Computed values

HSE gives SnHfSc(100) surface (P4/nmm, tetragonal) (d_slab = 10.5 Å) a DOS near EF (about ±0.2 eV) of 0.837 states/eV per atom.
GGA-PBEsol predicts that Lu₂MgGe₂ (P4/mbm, tetragonal) has a DOS near EF (about ±0.2 eV) of 0.278 states/eV per atom.
r2SCAN+SOC predicts that AgMgBa(100) surface (I4/mmm, tetragonal) (d_slab = 11.8 Å) has a DOS near EF (about ±0.2 eV) of 0.696 states/eV per atom.
GGA-PBEsol gives FeLaCN(100) surface (P4/nmm, tetragonal) (d_slab = 9.0 Å) a DOS near EF (about ±0.2 eV) of 0.476 states/eV per atom.
GGA-PBEsol gives Y₂Ge₅(100) surface (Pmmn, orthorhombic) (d_slab = 5.8 Å) (remark: doubtful) a DOS near EF (about ±0.2 eV) of 0.588 states/eV per atom.
GAM predicts that Sn₃P₄(112̄0) surface (R3̄m, rhombohedral) (d_slab = 10.2 Å) has a DOS near EF (about ±0.2 eV) of 0.252 states/eV per atom.
GGA-PBEsol gives the (10-11) surface of BaMg2Ag2Ga2 (R-3m) (7.8 Å film) a DOS near EF (about ±0.2 eV) of 0.544 states/eV per atom.
DFT-LDA gives a two-dimensional (2D) nanosheet of In₃Se₄ (R3̄m, rhombohedral) (2 monolayers) a DOS near EF (about ±0.2 eV) of 0.169 states/eV per atom.
r²SCAN gives ScLa₂Te₂S₂ (I4/mmm, tetragonal) a DOS near EF (about ±0.2 eV) of 0.652 states/eV per atom.
DFT-LDA predicts that NiRu₄Si₅(100) surface (C2/m, monoclinic) (d_slab = 5.9 Å) has a DOS near EF (about ±0.2 eV) of 0.655 states/eV per atom.
GGA-PBEsol gives PdSr₂Ba(001) surface (Cmcm, orthorhombic) (d_slab = 15.5 Å) a DOS near EF (about ±0.2 eV) of 0.721 states/eV per atom.
r²SCAN gives Ni₂Ti₃Si₄(001) surface (C2/m, monoclinic) (d_slab = 6.8 Å) a DOS near EF (about ±0.2 eV) of 0.675 states/eV per atom.
GGA-PBEsol predicts that In₂Te(0001) surface (P3̄m1, trigonal) (d_slab = 11.0 Å) has a DOS near EF (about ±0.2 eV) of 0.422 states/eV per atom.
DFT-LDA predicts that Zn₃AuMg₄(101̄0) surface (R3̄m, rhombohedral) (d_slab = 5.3 Å) has a DOS near EF (about ±0.2 eV) of 0.402 states/eV per atom.
DFT-LDA gives the (001) surface of TaNb2Mo3 (Pmma) (9.6 Å film) a DOS near EF (about ±0.2 eV) of 1.269 states/eV per atom.
r²SCAN gives the (100) surface of RhGa3 (P42/mnm) (16.2 Å film) a DOS near EF (about ±0.2 eV) of 0.307 states/eV per atom.
r2SCAN+SOC gives PtMo₂C (P3̄m1, trigonal) a DOS near EF (about ±0.2 eV) of 0.715 states/eV per atom and a mean carrier speed at the Fermi energy of 4.208 10⁵ m/s.
DFT-LDA predicts that MoTi₂CrN₄(112̄0) surface (P3m1, trigonal) (d_slab = 7.0 Å) (remark: doubtful: the average over energy may be far from the value at the Fermi level itself, and can even change the other way) has a DOS near EF (about ±0.2 eV) of 0.617 states/eV per atom.
r2SCAN+D3(BJ) gives a sheet of Hf2TiTe6 (C2/m) (2 layers) a DOS near EF (about ±0.2 eV) of 0.276 states/eV per atom.
LDA+SOC gives AuPdSb₂(101̄0) surface (P3̄m1, trigonal) (d_slab = 7.4 Å) a DOS near EF (about ±0.2 eV) of 0.541 states/eV per atom.
BEEF-vdW predicts that MoTaO₄(100) surface (Cmmm, orthorhombic) (d_slab = 3.5 Å) has a DOS near EF (about ±0.2 eV) of 0.775 states/eV per atom.
HISS gives Au₆HfMg₅(100) surface (C2/m, monoclinic) (d_slab = 20.9 Å) a DOS near EF (about ±0.2 eV) of 0.308 states/eV per atom.
r²SCAN predicts that Ni₅Sc₄Ca(110) surface (P4/mmm, tetragonal) (d_slab = 6.7 Å) has a DOS near EF (about ±0.2 eV) of 0.654 states/eV per atom.
GGA-PBEsol gives W₃Ta₂Si₁₀(100) surface (C2/m, monoclinic) (d_slab = 12.5 Å) a DOS near EF (about ±0.2 eV) of 0.394 states/eV per atom.